Cu (copper) (Fm-3m, no. 225), freestanding [110]-oriented nanowire, 1.99 nm in diameter,, 69 atoms per unit cell | DFT-r2SCAN | mean bond-length relaxation (d_relaxed − d_ideal)/d_ideal from the ideal cut -0.4 % | largest center-to-center distance between atoms across the nanowire 19.9 Å
TiN (Fm-3m), free-standing 0.63 nm diameter [111] nanowire, 24 atoms per repeat, as Ti12N12 | DFT-r2SCAN (remark: magnetic here, unlike the bulk, perhaps spuriously) | mean bond-length relaxation (d_relaxed − d_ideal)/d_ideal from the ideal cut -4.6 % | largest center-to-center distance between atoms across the nanowire 4.9 Å
RuAl (ruthenium monoaluminide) (Pm-3m, no. 221), freestanding [111]-oriented nanowire, 0.81 nm in diameter,, modeled as a periodic Al10Ru10 cell of 20 atoms | DFT-r2SCAN (remark: magnetic here, unlike the bulk, perhaps spuriously) | mean bond-length relaxation (d_relaxed − d_ideal)/d_ideal from the ideal cut -1.8 % | largest center-to-center distance between atoms across the nanowire 7.1 Å
Os (osmium) (P6_3/mmc, no. 194), freestanding [2-1-10]-oriented nanowire, 0.96 nm in diameter,, 14 atoms per unit cell | DFT-r2SCAN (remark: magnetic here, unlike the bulk, perhaps spuriously) | mean bond-length relaxation (d_relaxed − d_ideal)/d_ideal from the ideal cut -1.9 % | largest center-to-center distance between atoms across the nanowire 8.7 Å
Al (Fm-3m), free-standing 1.51 nm diameter [100] nanowire, 45 atoms per repeat | DFT-r2SCAN | mean bond-length relaxation (d_relaxed − d_ideal)/d_ideal from the ideal cut -0.7 % | largest center-to-center distance between atoms across the nanowire 14.0 Å
CuAl2 (copper dialuminide) (I4/mcm, no. 140), freestanding [100]-oriented nanowire, 0.6 nm in diameter,, modeled as a periodic Al8Cu4 cell of 12 atoms | DFT-r2SCAN (remark: partly reconstructed from the ideal cut) | mean bond-length relaxation (d_relaxed − d_ideal)/d_ideal from the ideal cut -1.2 % | largest center-to-center distance between atoms across the nanowire 4.8 Å
MoSi2 (moly disilicide) (I4/mmm, no. 139), freestanding [001]-oriented nanowire, 0.63 nm in diameter,, modeled as a periodic Mo6Si12 cell of 18 atoms | DFT-r2SCAN | mean bond-length relaxation (d_relaxed − d_ideal)/d_ideal from the ideal cut -2.3 % | largest center-to-center distance between atoms across the nanowire 4.9 Å
IrAl (Pm-3m, no. 221), freestanding [100]-oriented nanowire, 1.85 nm in diameter,, modeled as a periodic Al30Ir30 cell of 60 atoms | DFT-r2SCAN | mean bond-length relaxation (d_relaxed − d_ideal)/d_ideal from the ideal cut -0.3 % | largest center-to-center distance between atoms across the nanowire 17.8 Å
Ir (iridium) (Fm-3m, no. 225), freestanding [110]-oriented nanowire, 0.97 nm in diameter,, 14 atoms per unit cell | DFT-r2SCAN (remark: magnetic here, unlike the bulk, perhaps spuriously) | mean bond-length relaxation (d_relaxed − d_ideal)/d_ideal from the ideal cut -1.8 % | largest center-to-center distance between atoms across the nanowire 7.9 Å
RhSi (rhodium monosilicide) (P2_13, no. 198), freestanding [100]-oriented nanowire, 0.59 nm in diameter,, modeled as a periodic Rh5Si5 cell of 10 atoms | DFT-r2SCAN (remark: partly reconstructed from the ideal cut) | mean bond-length relaxation (d_relaxed − d_ideal)/d_ideal from the ideal cut 4.2 % | largest center-to-center distance between atoms across the nanowire 4.3 Å
NiAl (nickel monoaluminide) (Pm-3m, no. 221), freestanding [100]-oriented nanowire, 1.71 nm in diameter,, modeled as a periodic Al28Ni28 cell of 56 atoms | DFT-r2SCAN | mean bond-length relaxation (d_relaxed − d_ideal)/d_ideal from the ideal cut -0.7 % | largest center-to-center distance between atoms across the nanowire 16.0 Å